DFT results

gaseous ZnMeBr (name: bromo(methyl)zinc) was studied in ωB97M-V//ωB97X-D3(BJ) (remark: not checked against measurements), where its first adiabatic ionization energy equals 10.14 eV, its adiabatic electron affinity (AEA) equals 0.24 eV and its vertical electron detachment energy of the anion equals 1.32 eV.